Relaxed structures from a DFT study of interstitial O near the interface of amorphous HfO2 on monolayer MoS2

They can include metastable forms and reference structures, such as a clean host or a free molecule. Learned potentials proposed many of the starting structures, and made any amorphous part.

A periodic cell (H8Hf46Mo16O97S32, charge +1, net moment 1 μB), relaxed in r2SCAN+rVV10:
199
Lattice="12.6898 0 0 0 10.9897 0 0 0 19.6023" pbc="T T T"
O 0.845 7.416 0.081
S 1.042 1.625 1.506
S 4.22 1.623 1.48
S 7.4 1.627 1.497
S 10.575 1.636 1.541
S 2.622 4.354 1.485
S 5.815 4.353 1.495
S 8.989 4.353 1.533
S 12.139 4.356 1.507
S 4.228 7.124 1.47
S 7.385 7.08 1.51
S 10.544 7.098 1.479
S 2.633 9.888 1.481
S 5.8 9.872 1.499
S 8.986 9.877 1.484
S 12.159 9.893 1.474
S 0.998 7.196 1.56
Mo 5.805 0.708 3.044
Mo 4.222 3.449 3.038
Mo 2.656 6.199 3.008
Mo 5.797 6.195 3.045
Mo 12.113 6.194 3.047
Mo 7.378 8.931 3.021
Mo 10.577 8.94 3.012
Mo 4.216 8.954 3.036
Mo 2.641 0.718 3.052
Mo 8.973 0.708 3.057
Mo 12.156 0.701 3.071
Mo 7.391 3.45 3.062
Mo 1.044 3.455 3.065
Mo 10.572 3.458 3.1
Mo 8.967 6.199 3.064
Mo 1.046 9.009 3.059
S 1.061 7.122 4.549
S 8.969 9.826 4.537
S 1.057 1.616 4.61
S 4.229 1.626 4.6
S 7.382 1.614 4.617
S 10.555 1.599 4.643
S 2.651 4.379 4.59
S 5.795 4.373 4.601
S 8.966 4.378 4.638
S 12.165 4.381 4.635
S 4.214 7.123 4.583
S 7.372 7.122 4.606
S 10.549 7.131 4.599
S 12.134 9.849 4.588
S 2.657 9.884 4.613
S 5.808 9.856 4.595
H 8.992 10.057 6.704
H 9.119 3.287 7.139
H 11.301 7.284 7.086
O 2.532 1.811 7.151
O 12.193 2.462 7.298
O 12.052 10.562 7.303
H 6.417 5.307 7.429
O 12.225 7.362 7.359
O 9.291 10.696 7.358
O 6.794 6.199 7.539
O 3.756 6.522 7.541
Hf 10.856 1.085 7.569
O 1.707 4.613 7.588
O 5.445 3.753 7.73
O 4.419 9.648 7.819
O 9.06 2.7 7.912
O 2.017 9.606 7.961
Hf 3.724 4.639 8.211
Hf 3.187 0.34 8.308
O 5.251 0.966 8.269
Hf 1.178 2.692 8.309
O 11.155 4.84 8.344
O 7.644 8.904 8.446
Hf 0.082 9.138 8.426
Hf 0.223 5.687 8.533
Hf 6.672 2.473 8.671
Hf 3.388 8.06 8.661
Hf 6.059 10.107 8.89
O 1.429 7.343 9.034
Hf 7.28 6.974 9.244
O 7.601 0.578 9.255
O 1.172 0.978 9.317
O 9.193 6.309 9.354
O 10.789 8.738 9.367
Hf 9.198 9.973 9.405
O 10.593 0.608 9.453
O 3.131 3.062 9.479
O 7.554 4.276 9.551
Hf 9.683 4.267 9.578
O 5.381 7.962 9.599
O 0.849 4.114 9.98
O 3.742 5.479 10.067
O 3.283 10.937 10.298
O 12.26 6.426 10.366
O 0.578 9.515 10.36
O 6.053 2.44 10.547
O 11.252 3.079 10.484
O 3.149 8.087 10.822
O 8.525 8.452 10.803
O 5.937 10.471 10.83
Hf 10.276 7.224 10.861
O 8.699 2.562 10.994
O 6.633 6.135 11.078
Hf 1.277 0.33 11.209
Hf 1.035 7.71 11.175
Hf 10.462 1.485 11.328
Hf 2.849 3.911 11.299
O 10.315 5.212 11.338
O 9.026 10.843 11.327
Hf 7.247 0.989 11.438
Hf 4.707 6.742 11.374
Hf 6.941 4.087 11.556
Hf 12.264 4.561 11.583
O 1.549 5.509 11.924
Hf 4.159 10.041 11.879
O 2.036 2.091 12.032
O 11.741 8.127 12.035
O 12.159 0.602 12.227
O 4.921 4.338 12.171
O 5.347 8.454 12.454
O 2.199 10.091 12.525
Hf 8.351 9.209 12.744
O 9.389 7.302 12.907
O 6.991 2.397 13.046
O 4.665 0.483 13.075
O 12.604 3.376 13.089
O 8.303 4.616 13.058
O 1.465 7.793 13.116
O 3.83 6.496 13.242
O 7.296 10.84 13.204
O 9.969 1.696 13.307
O 2.793 3.99 13.588
O 10.026 9.728 13.611
O 12.237 6.062 13.812
Hf 11.203 7.912 13.905
Hf 1.428 2.476 14.046
Hf 1.819 5.965 14.024
Hf 11.255 0.304 14.201
O 6.132 5.892 14.194
Hf 8.705 3.006 14.318
O 7.291 8.242 14.307
Hf 6.031 0.877 14.427
Hf 4.684 4.456 14.356
Hf 8.182 6.266 14.398
Hf 5.192 7.72 14.352
Hf 1.69 9.335 14.43
O 12.306 9.495 14.633
O 1.769 0.408 14.659
O 3.663 9.032 14.838
O 4.879 2.499 15.047
O 10.116 6.556 15.249
O 12.537 1.702 15.293
O 10.434 3.488 15.439
O 0.891 4.525 15.351
O 3.463 5.655 15.501
O 1.431 7.39 15.491
O 7.623 1.824 15.592
O 8.036 4.521 15.557
Hf 11.602 5.135 15.613
O 5.874 10.336 15.703
O 10.17 0.703 15.783
O 2.353 2.537 16.021
O 9.346 9.04 16.225
O 7.87 6.899 16.424
O 5.396 7.817 16.376
O 5.42 4.48 16.564
Hf 1.338 0.645 16.68
Hf 7.212 8.955 16.698
O 1.721 9.59 16.719
Hf 4.008 9.484 16.846
Hf 11.368 2.184 16.974
Hf 4.312 2.392 17.015
O 11.917 6.833 16.964
O 3.406 0.493 17.24
Hf 1.401 3.896 17.255
Hf 7.277 5.082 17.335
Hf 9.903 7.404 17.334
O 12.102 0.131 17.35
O 12.001 4.139 17.374
Hf 3.966 5.882 17.429
Hf 1.114 7.634 17.403
Hf 10.145 10.477 17.491
Hf 7.765 1.668 17.579
O 1.86 5.805 17.791
O 3.243 7.836 17.797
O 8.052 10.643 17.754
O 5.82 1.556 17.942
O 0.671 2.155 17.965
O 3.396 3.878 18.051
O 9.316 5.572 18.106
O 9.846 1.557 18.161
O 5.608 9.589 18.179
O 7.733 3.491 18.343
H 5.793 10.521 18.395
H 9.81 4.848 18.504
O 5.778 6.106 18.543
O 8.033 8.07 18.465
O 10.699 8.829 18.466
H 6.049 7.002 18.795
H 8.184 8.761 19.121

A periodic cell (H8Hf46Mo16O97S32, charge -2), relaxed in r2SCAN+rVV10:
199
Lattice="12.6898 0 0 0 10.9897 0 0 0 19.6023" pbc="T T T"
O 3.834 5.468 0.106
S 3.002 4.741 1.305
S 4.443 1.867 1.512
S 7.634 1.874 1.519
S 1.307 7.324 1.497
S 7.649 7.34 1.512
S 10.827 7.296 1.493
S 2.911 10.118 1.517
S 6.047 10.139 1.533
S 9.232 10.121 1.464
S 12.44 10.112 1.456
S 1.314 1.915 1.554
S 10.83 1.889 1.554
S 6.091 4.594 1.551
S 9.265 4.578 1.572
S 12.446 4.558 1.583
S 4.483 7.436 1.578
Mo 4.424 3.733 3.031
Mo 1.32 9.172 3.033
Mo 7.644 9.187 3.038
Mo 10.84 9.169 2.991
Mo 2.864 0.948 3.092
Mo 9.222 0.943 3.057
Mo 12.408 0.922 3.071
Mo 6.057 0.968 3.082
Mo 7.665 3.687 3.105
Mo 2.906 6.414 3.065
Mo 9.23 6.433 3.081
Mo 12.411 6.417 3.08
Mo 6.066 6.455 3.085
Mo 4.487 9.226 3.114
Mo 1.301 3.671 3.219
Mo 10.824 3.688 3.155
S 9.258 10.061 4.526
S 4.456 1.888 4.623
S 7.641 1.851 4.649
S 6.03 4.612 4.616
S 1.314 7.354 4.614
S 4.481 7.363 4.644
S 7.647 7.378 4.628
S 10.815 7.375 4.59
S 12.417 10.046 4.556
S 2.867 10.104 4.644
S 6.093 10.125 4.647
S 1.268 1.804 4.664
S 10.795 1.794 4.662
S 2.92 4.618 4.67
S 9.221 4.624 4.685
S 12.396 4.632 4.71
H 8.964 10.033 6.679
H 11.352 7.28 6.882
O 2.494 1.84 7.237
H 9.013 3.276 7.164
O 11.902 10.524 7.332
O 12.086 2.446 7.41
H 6.325 5.306 7.374
O 12.171 7.335 7.395
O 9.153 10.661 7.385
Hf 10.736 1.076 7.548
O 6.723 6.174 7.55
O 1.591 4.59 7.623
O 3.659 6.474 7.569
O 5.337 3.715 7.747
O 4.311 9.59 7.843
O 8.953 2.683 7.933
O 1.91 9.564 7.983
O 5.156 0.915 8.25
Hf 3.605 4.591 8.202
Hf 3.088 0.3 8.302
Hf 1.089 2.678 8.373
O 11.025 4.817 8.394
Hf 12.665 9.114 8.424
O 7.556 8.838 8.48
Hf 6.571 2.436 8.645
Hf 0.107 5.646 8.576
Hf 3.282 8.003 8.681
Hf 5.97 10.058 8.857
O 1.321 7.306 9.095
O 7.486 0.535 9.249
O 1.059 0.922 9.307
Hf 7.187 6.911 9.268
O 10.453 0.596 9.443
O 9.098 6.271 9.432
O 10.697 8.701 9.416
Hf 9.101 9.923 9.405
O 3.019 3.051 9.541
O 7.444 4.25 9.558
Hf 9.584 4.245 9.633
O 5.283 7.891 9.608
O 0.67 4.094 9.977
O 3.638 5.46 10.07
O 3.173 10.956 10.306
O 12.169 6.385 10.436
O 0.451 9.508 10.371
O 5.922 2.391 10.513
O 11.129 3.055 10.588
O 3.066 8.079 10.839
O 8.433 8.399 10.842
O 5.796 10.421 10.791
Hf 10.201 7.205 10.94
O 8.558 2.512 11.003
O 6.531 6.095 11.107
Hf 1.163 0.327 11.202
Hf 0.892 7.729 11.201
Hf 10.314 1.43 11.325
O 8.876 10.793 11.309
Hf 7.102 0.929 11.418
Hf 2.838 3.876 11.373
O 10.238 5.19 11.401
Hf 4.609 6.689 11.383
Hf 6.796 4.029 11.543
Hf 12.18 4.543 11.657
Hf 4.034 9.969 11.84
O 1.504 5.366 11.97
O 1.779 2.137 12.05
O 11.636 8.099 12.125
O 12.04 0.593 12.192
O 4.814 4.324 12.161
O 5.276 8.412 12.448
O 2.076 10.062 12.49
Hf 8.248 9.159 12.757
O 6.804 2.314 13.011
O 8.158 4.543 13.014
O 9.273 7.25 12.974
O 4.511 0.408 13.062
O 1.477 7.724 13.072
O 7.144 10.763 13.177
O 9.793 1.548 13.296
O 12.291 3.411 13.338
O 3.752 6.444 13.287
O 9.948 9.679 13.508
O 2.785 3.862 13.622
O 12.175 5.983 13.634
Hf 1.795 5.915 14.043
Hf 11.172 0.203 14.141
Hf 1.32 2.435 14.11
Hf 11.059 7.787 14.055
O 6.005 5.848 14.238
Hf 8.508 2.883 14.263
Hf 5.088 7.697 14.348
Hf 5.874 0.742 14.439
Hf 8.054 6.156 14.383
O 7.22 8.192 14.392
Hf 1.597 9.285 14.394
Hf 4.586 4.399 14.531
O 12.246 9.436 14.54
O 1.673 0.369 14.633
O 3.557 8.968 14.832
O 4.799 2.393 15.123
O 9.997 6.027 15.111
Hf 11.546 4.621 15.163
O 12.421 1.605 15.312
O 0.907 4.374 15.279
O 10.159 3.124 15.441
O 1.368 7.372 15.404
O 7.518 1.648 15.514
O 7.796 4.393 15.489
O 3.322 5.522 15.61
O 5.732 10.143 15.632
O 10.162 0.387 15.803
O 9.963 8.578 15.871
O 2.25 2.402 16.033
O 11.988 6.391 16.391
O 7.898 6.803 16.441
O 5.254 7.704 16.355
O 1.633 9.511 16.648
Hf 1.268 0.553 16.682
O 5.287 4.375 16.686
Hf 7.067 8.737 16.668
Hf 3.875 9.316 16.863
Hf 11.22 1.935 17.018
Hf 4.216 2.245 17.078
O 11.818 3.927 17.134
Hf 10.186 6.977 17.094
O 8.079 10.388 17.155
O 3.328 0.357 17.273
Hf 1.232 3.814 17.25
Hf 7.23 4.945 17.329
Hf 0.839 7.537 17.282
Hf 10.255 10.038 17.362
O 12.065 10.947 17.371
Hf 7.757 1.416 17.484
Hf 3.833 5.747 17.699
O 3.047 7.722 17.783
O 5.817 1.384 17.896
O 1.563 5.721 17.888
O 11.618 8.301 17.938
O 0.524 2.045 17.957
O 3.174 3.667 18.027
O 7.843 3.296 18.126
O 5.616 9.383 18.147
O 9.753 1.124 18.185
O 9.202 5.517 18.199
O 8.953 8.376 18.258
O 5.899 6.198 18.399
H 5.774 10.294 18.447
H 9.582 4.757 18.655
H 8.806 8.153 19.185
H 5.915 6.385 19.343

A periodic cell (H8Hf46Mo16O97S32, charge -1, net moment 1 μB), relaxed in r2SCAN+rVV10:
199
Lattice="12.6898 0 0 0 10.9897 0 0 0 19.6023" pbc="T T T"
S 10.859 7.108 1.446
S 1.281 7.209 1.368
S 1.37 1.64 1.509
S 4.523 1.646 1.514
S 7.688 1.642 1.492
S 10.887 1.655 1.513
S 2.953 4.384 1.534
S 6.115 4.368 1.523
S 9.3 4.356 1.518
S 12.481 4.36 1.491
S 4.519 7.14 1.523
S 7.684 7.118 1.478
S 2.969 9.894 1.482
S 6.106 9.903 1.511
S 9.29 9.908 1.454
S 12.479 9.919 1.452
Mo 9.282 0.727 3.036
Mo 9.28 6.214 3.031
Mo 12.477 6.236 3.003
Mo 1.359 8.958 3.006
Mo 7.7 8.96 3.018
Mo 10.892 8.959 2.979
Mo 2.944 0.722 3.069
Mo 6.114 0.727 3.07
Mo 12.464 0.717 3.053
Mo 1.369 3.465 3.076
Mo 4.54 3.462 3.087
Mo 7.707 3.464 3.066
Mo 10.887 3.473 3.08
Mo 2.945 6.218 3.094
Mo 6.122 6.215 3.063
Mo 4.536 8.968 3.061
S 10.877 7.143 4.545
S 9.309 9.845 4.523
S 1.342 1.621 4.614
S 4.528 1.628 4.639
S 7.705 1.631 4.622
S 10.854 1.612 4.623
S 2.958 4.388 4.649
S 6.13 4.392 4.627
S 9.293 4.401 4.622
S 12.475 4.416 4.611
S 1.349 7.147 4.59
S 4.542 7.137 4.627
S 7.713 7.147 4.596
S 12.467 9.842 4.553
S 2.938 9.868 4.607
S 6.134 9.872 4.617
H 8.993 10.072 6.677
H 11.3 7.364 6.928
O 2.48 1.944 7.249
H 9.018 3.345 7.165
O 11.888 10.588 7.298
O 12.069 2.509 7.371
H 6.296 5.36 7.408
O 12.146 7.429 7.39
O 9.137 10.732 7.364
O 6.709 6.231 7.546
Hf 10.724 1.133 7.551
O 1.582 4.676 7.632
O 3.636 6.542 7.616
O 5.317 3.791 7.777
O 4.292 9.702 7.834
O 8.948 2.743 7.927
O 1.891 9.683 7.985
Hf 3.082 0.418 8.334
O 5.149 1.003 8.27
Hf 3.586 4.652 8.26
Hf 1.046 2.765 8.376
O 11.01 4.899 8.373
Hf 12.647 9.204 8.431
O 7.55 8.903 8.476
Hf 0.092 5.734 8.582
Hf 6.573 2.509 8.658
Hf 3.246 8.123 8.653
Hf 5.96 10.129 8.861
O 1.294 7.414 9.083
O 7.481 0.598 9.251
O 1.033 1.017 9.323
Hf 7.189 6.969 9.262
O 10.453 0.651 9.445
O 9.097 6.347 9.431
O 10.69 8.776 9.421
Hf 9.084 9.992 9.405
O 2.98 3.122 9.586
O 7.456 4.321 9.56
Hf 9.59 4.316 9.63
O 5.282 7.999 9.584
O 0.608 4.178 9.948
O 3.665 5.496 10.14
O 3.157 0.079 10.338
O 12.169 6.468 10.448
O 0.437 9.601 10.385
O 5.933 2.46 10.521
O 11.117 3.116 10.595
O 3.046 8.201 10.791
O 8.422 8.466 10.845
O 5.782 10.489 10.795
Hf 10.197 7.277 10.943
O 8.551 2.577 11.009
O 6.494 6.148 11.093
Hf 1.159 0.42 11.222
Hf 0.878 7.826 11.205
Hf 10.303 1.49 11.33
Hf 4.605 6.87 11.321
O 8.862 10.86 11.312
Hf 7.089 0.992 11.432
Hf 2.879 3.945 11.435
O 10.241 5.264 11.397
Hf 6.823 4.087 11.557
Hf 12.181 4.602 11.66
Hf 4.02 10.094 11.881
O 1.478 5.409 11.982
O 1.774 2.221 12.097
O 11.63 8.171 12.139
O 12.036 0.677 12.21
O 4.847 4.211 12.248
O 5.236 8.515 12.491
O 2.066 10.157 12.528
Hf 8.245 9.225 12.761
O 6.842 2.376 13.035
O 8.191 4.608 13.026
O 9.264 7.322 12.981
O 4.539 0.541 13.057
O 3.732 6.49 13.147
O 1.478 7.817 13.08
O 7.142 10.82 13.192
O 9.807 1.63 13.306
O 12.307 3.515 13.378
O 9.948 9.767 13.502
O 2.765 3.955 13.676
O 12.189 6.096 13.709
Hf 1.772 6.019 14.046
Hf 11.034 7.881 14.062
Hf 11.178 0.286 14.155
Hf 1.312 2.518 14.152
O 6.019 5.875 14.168
Hf 8.539 2.957 14.284
Hf 5.022 7.671 14.346
Hf 4.63 4.391 14.432
Hf 8.051 6.217 14.389
O 7.182 8.244 14.381
Hf 1.585 9.346 14.448
Hf 5.897 0.816 14.46
O 12.225 9.509 14.582
O 1.684 0.44 14.693
O 3.554 9.018 14.857
O 4.779 2.43 15.124
O 10.004 6.128 15.139
Hf 11.567 4.73 15.233
O 12.434 1.695 15.346
O 0.936 4.477 15.339
O 7.518 1.739 15.535
O 10.185 3.224 15.474
O 7.816 4.464 15.506
O 3.458 5.761 15.463
O 1.351 7.442 15.457
O 5.711 10.237 15.671
O 10.159 0.489 15.806
O 9.812 8.662 15.858
O 2.263 2.5 16.102
O 5.28 7.733 16.356
O 11.964 6.45 16.546
O 7.837 6.846 16.457
O 5.291 4.429 16.586
Hf 7.111 8.826 16.583
Hf 1.275 0.624 16.736
O 1.631 9.582 16.703
Hf 3.914 9.42 16.87
Hf 11.228 2.011 17.049
Hf 4.235 2.359 17.097
Hf 10.121 7.075 17.109
O 11.852 3.987 17.189
O 8.059 10.494 17.16
O 3.345 0.442 17.307
Hf 1.245 3.88 17.302
Hf 7.185 5.008 17.325
O 12.051 0.058 17.39
Hf 3.803 5.896 17.444
Hf 0.798 7.653 17.401
Hf 10.219 10.128 17.354
Hf 7.75 1.507 17.507
O 1.695 5.798 17.792
O 3.123 7.819 17.807
O 5.809 1.493 17.924
O 11.474 8.477 17.876
O 0.557 2.11 18.031
O 3.271 3.871 18.062
O 5.677 9.353 18.145
O 9.739 1.219 18.203
O 7.822 3.388 18.153
O 9.145 5.615 18.23
O 8.835 8.447 18.237
O 5.666 6.024 18.517
H 5.877 10.217 18.535
H 9.526 4.841 18.662
H 5.806 6.828 19.033
H 8.651 8.232 19.158
O 0.748 7.647 19.571

A periodic cell (H8Hf46Mo16O97S32, charge -1, net moment 1 μB), relaxed in r2SCAN+rVV10:
199
Lattice="12.6898 0 0 0 10.9897 0 0 0 19.6023" pbc="T T T"
O 3.124 5.158 0.89
S 3.088 3.642 1.242
S 10.978 6.948 1.448
S 1.427 7.065 1.448
S 1.439 1.371 1.519
S 4.679 1.373 1.548
S 7.793 1.456 1.52
S 10.99 1.458 1.528
S 6.21 4.208 1.499
S 9.408 4.188 1.499
S 12.594 4.194 1.46
S 7.8 6.968 1.489
S 4.667 7.11 1.549
S 3.082 9.734 1.541
S 9.402 9.733 1.506
S 12.579 9.716 1.478
S 6.248 9.734 1.558
Mo 1.464 3.239 3.022
Mo 3.039 6.039 2.956
Mo 9.395 6.039 3.024
Mo 12.589 6.047 2.997
Mo 6.214 6.054 3.043
Mo 11.004 8.775 3.017
Mo 3.05 0.539 3.113
Mo 6.246 0.533 3.132
Mo 12.554 0.511 3.087
Mo 9.39 0.559 3.07
Mo 4.665 3.226 3.052
Mo 7.811 3.302 3.054
Mo 11.002 3.302 3.059
Mo 1.467 8.823 3.061
Mo 7.818 8.784 3.07
Mo 4.67 8.863 3.132
S 3.06 4.222 4.522
S 1.434 1.453 4.63
S 7.827 1.498 4.649
S 10.96 1.468 4.634
S 6.226 4.227 4.609
S 9.406 4.227 4.604
S 12.595 4.235 4.585
S 1.507 6.939 4.561
S 4.585 6.939 4.583
S 7.812 6.941 4.601
S 10.994 6.935 4.55
S 9.43 9.673 4.572
S 12.566 9.66 4.609
S 4.636 1.457 4.681
S 3.033 9.705 4.671
S 6.277 9.699 4.701
H 8.989 10.106 6.671
H 11.302 7.42 6.878
H 8.969 3.392 7.149
O 2.459 2.025 7.25
O 11.854 10.651 7.281
O 12.019 2.572 7.372
H 6.252 5.426 7.388
O 12.13 7.495 7.371
O 9.101 10.775 7.358
Hf 10.681 1.187 7.535
O 6.661 6.293 7.549
O 1.548 4.743 7.622
O 3.604 6.601 7.627
O 5.282 3.851 7.78
O 4.262 9.764 7.834
O 8.9 2.805 7.923
O 1.861 9.75 7.977
Hf 3.053 0.488 8.322
O 5.121 1.064 8.265
Hf 3.55 4.708 8.256
Hf 1.005 2.833 8.358
O 10.972 4.972 8.362
Hf 12.615 9.27 8.408
O 7.517 8.953 8.485
Hf 0.058 5.8 8.571
Hf 3.214 8.187 8.649
Hf 6.54 2.571 8.65
Hf 5.933 10.188 8.85
O 1.258 7.481 9.082
O 7.451 0.654 9.248
O 0.994 1.084 9.305
Hf 7.148 7.019 9.263
O 10.415 0.707 9.436
O 9.06 6.409 9.429
O 10.658 8.828 9.413
Hf 9.055 10.042 9.401
O 2.941 3.181 9.587
O 7.417 4.388 9.56
Hf 9.554 4.379 9.614
O 5.246 8.054 9.591
O 0.557 4.239 9.924
O 3.64 5.546 10.146
O 3.118 0.152 10.325
O 12.137 6.527 10.447
O 0.393 9.677 10.366
O 5.897 2.517 10.517
O 11.075 3.175 10.584
O 3.013 8.263 10.788
O 5.742 10.551 10.784
Hf 10.162 7.334 10.942
O 8.393 8.52 10.852
O 8.511 2.634 11.007
O 6.455 6.206 11.104
Hf 1.115 0.492 11.198
Hf 0.829 7.907 11.187
Hf 10.264 1.549 11.319
Hf 4.567 6.925 11.325
O 8.831 10.912 11.313
Hf 7.059 1.045 11.422
Hf 2.87 3.988 11.435
O 10.203 5.32 11.388
Hf 6.785 4.142 11.554
Hf 12.146 4.66 11.642
Hf 3.984 10.15 11.855
O 1.457 5.435 11.974
O 1.738 2.28 12.089
O 11.589 8.242 12.136
O 11.996 0.736 12.204
O 4.819 4.27 12.265
O 5.197 8.576 12.491
O 2.021 10.213 12.495
Hf 8.207 9.277 12.764
O 6.8 2.417 13.031
O 8.14 4.662 13.03
O 9.229 7.373 12.991
O 4.477 0.581 13.062
O 1.454 7.864 13.05
O 3.706 6.542 13.176
O 7.089 10.866 13.18
O 9.755 1.673 13.299
O 12.253 3.558 13.364
O 9.903 9.811 13.523
O 2.729 4.008 13.681
O 12.14 6.132 13.653
Hf 1.74 6.056 14.01
Hf 11.128 0.337 14.145
Hf 1.27 2.573 14.137
Hf 11.008 7.921 14.068
O 5.971 5.949 14.201
Hf 8.481 3 14.28
Hf 5.847 0.863 14.45
Hf 8.007 6.27 14.394
Hf 4.993 7.753 14.352
O 7.149 8.304 14.402
Hf 1.552 9.429 14.394
Hf 4.582 4.47 14.462
O 12.201 9.568 14.558
O 1.647 0.512 14.663
O 3.504 9.077 14.851
O 4.736 2.486 15.119
O 9.946 6.151 15.135
Hf 11.511 4.761 15.173
O 12.388 1.74 15.342
O 0.88 4.539 15.318
O 1.307 7.514 15.394
O 7.474 1.772 15.536
O 10.132 3.251 15.456
O 7.758 4.511 15.504
O 3.374 5.798 15.511
O 5.664 10.276 15.66
O 10.128 0.516 15.814
O 9.871 8.695 15.88
O 2.201 2.561 16.091
O 11.932 6.535 16.412
O 5.205 7.795 16.377
O 7.804 6.908 16.473
O 5.241 4.482 16.593
Hf 7.035 8.872 16.615
Hf 1.224 0.695 16.713
O 1.589 9.652 16.656
Hf 3.845 9.48 16.865
Hf 11.17 2.068 17.038
Hf 4.178 2.425 17.077
Hf 10.115 7.097 17.112
O 11.773 4.067 17.155
O 8.03 10.516 17.16
O 3.291 0.506 17.288
Hf 1.164 3.96 17.284
Hf 7.153 5.05 17.33
Hf 0.769 7.707 17.265
O 12.02 0.099 17.4
Hf 10.205 10.167 17.368
Hf 7.699 1.536 17.507
Hf 3.738 5.943 17.502
O 1.552 5.894 17.84
O 3.007 7.882 17.808
O 5.752 1.555 17.906
O 11.543 8.451 17.934
O 0.486 2.188 18.004
O 3.181 3.956 18
O 7.799 3.417 18.129
O 9.701 1.25 18.196
O 9.117 5.646 18.225
O 8.878 8.493 18.25
O 5.595 9.444 18.15
O 5.628 6.044 18.505
H 5.78 10.311 18.542
H 9.49 4.88 18.679
H 5.745 6.707 19.198
H 8.735 8.296 19.183
